{"formula": "O9 V2 Zn4", "sg": "P2_1, no. 4", "case": "substitutional In impurity at the vanadium site (In_V)", "xc": "the study of a defect (r2SCAN, against HSE06's band edges, with one trapped carrier's self-interaction removed)", "defect's formation energy in mid-gap, under the growth that favours it [eV]": 2.43}
{"formula": "Sb2 Sc3 Se1", "sg": "Immm, no. 71", "xc": "r2SCAN", "elongation of the equilibrium shape": 1.02, "flatness of the equilibrium shape": 1, "mean surface energy of the equilibrium shape [J/m²]": 0.528, "formation energy of a 5 nm particle [eV per atom]": -1.233, "sphericity of the equilibrium shape": 0.81}
{"formula": "Ag2 In1 Sr2", "sg": "C2/c, no. 15", "xc": "r2SCAN", "net magnetic moment [μB per atom]": 0.00}
{"formula": "N8 Zr7", "sg": "P-1, no. 2", "xc": "r2SCAN+rVV10", "density [g/cm³]": 6.61, "energy above competing phases [meV/atom]": 6, "cohesive energy [eV/atom]": 7.30, "states at Fermi level [per eV per atom]": 0.23}
{"formula": "Sb2Te2S", "sg": "R-3m", "case": "orbitals: S Sb Te", "xc": "r2SCAN+D4", "share of Te p at the top of a free layer's filled states [%]": 54, "share of S s at the bottom of a free layer's empty states [%]": 5, "share of S p at the bottom of a free layer's empty states [%]": 0.00, "share of Sb s at the bottom of a free layer's empty states [%]": 8, "share of Sb p at the bottom of a free layer's empty states [%]": 50, "share of Te s at the bottom of a free layer's empty states [%]": 10}
{"formula": "Cu2 Ga9 Y3", "sg": "Immm, no. 71", "xc": "r2SCAN", "net magnetic moment [μB per atom]": 0.00}
{"formula": "Ga3 Ti2 Zn1(131) slab", "sg": "Cmmm, no. 65", "xc": "r2SCAN", "remark": "on (131), with the saddle 0.21 eV below the gas", "barrier to splitting gaseous H2O in r2SCAN [eV]": 0.00}
{"formula": "Ge1 Ru3", "sg": "P4/mmm, no. 123", "xc": "r2SCAN", "formation energy [eV per atom]": 0.04}